Calculated properties

1. BaSrNF (space group R3m): DFT (r2SCAN) (remark: signs depend on the cell's orientation) piezoelectric charge coefficient d15 -1.0 pC/N, piezoelectric charge coefficient d22 4.0 pC/N, piezoelectric charge coefficient d31 -0.9 pC/N, piezoelectric charge coefficient d33 -6.7 pC/N